Computed values

Calculations on an O atom (neighbours Zn at 1.93 Å (which has 4 O), Zn at 1.97 Å (4 O), Zn at 1.98 Å (4 O), Zn at 2.04 Å (4 O)) in amorphous In-Zn oxide (In:Zn = 1:5) (defect-free, quenched sample 3) with LAK ΔSCF on r2SCAN geometries (remark: not checked against measurements; a learned potential made the glass) yield an O 1s core-level binding energy shift relative to the O average in the defect-free film of 0.16 eV.

With r2SCAN ΔSCF on HSE06 geometries, we obtain for an O atom (bonded to 4 Ga at 1.97 to 2.14 Å; 0.2 Å from the defect's centre; 1.6 Å into the GaN from the interface at the Ga face (0001) of GaN) at an N vacancy (charge +3; 1.5 Å into the GaN from the interface at the Ga face (0001) of GaN) in a stack of Al$_{2}$O$_{3}$/GaN(0001) (remark: atoms' shifts narrowly missed their lab check; one small model of the interface; the glass has partly ordered; includes a wider rearrangement of the stack; atoms move off their sites; includes this model's interface dipole) a ΔBE(O 1s) vs. the interior mean of defect-free amorphous Al$_{2}$O$_{3}$ of 0.98 eV.

With HSE06 ΔSCF on r2SCAN+rVV10 geometries, we obtain for an O atom (in C7H9MgO3; bonded to C and O; one of 2 alike) of the adsorbed product of the step O-Mg(EtCp)* + O3 → O-Mg(EtCpO3)* (earlier: Mg(EtCp)2 binds at O-H and loses EtCp as EtCpH) on α-cristobalite SiO$_{2}$(101) with 4.9 Q³ silanols/nm² (coverage 0.61 per nm²) (remark: not checked against measurements; the product may have lower forms; less sure, as electrons probably drifted into a level that the hole pulls down) an O 1s binding energy minus that of O bonded to O in gaseous O$_{3}$ of -3.56 eV.

Calculations on an O atom (bonded to 1 H at 0.97 Å and 3 Zr at 2.16 to 2.37 Å; bonded to the added H; 4.5 Å into the amorphous ZrO2 from the interface) at interstitial H (charge +1; 4.6 Å into the amorphous ZrO2 from the interface) in a stack of amorphous ZrO$_{2}$ on an amorphous SiO$_{2}$ substrate with PBEsol ΔSCF on HSE06 geometries (remark: atoms' shifts narrowly missed their lab check; one small model of the interface) yield an O 1s BE shift vs. the same atom without the defect of 2.19 eV, an initial-state part of the defect-induced O 1s BE shift (same atom, with vs. without the defect) of 1.41 eV and a final-state component of the O 1s CLS vs. the same atom in the defect-free cell of 0.78 eV.